Cs2PbSe2 (#14), (001) slab
functional: r2SCAN+rVV10
surface energy σ: 0.29 J/m2

Hf9N4S8 (P-3m1), (0001) surface
functional: r²SCAN
surface energy σ: 0.80 J/m2

Ti6N5 (#193), (11-20) slab
functional: r²SCAN
surface energy σ: 2.02 J/m2

NiGa2 (#71), (011) slab, no spin
functional: r²SCAN
surface energy σ: 1.30 J/m2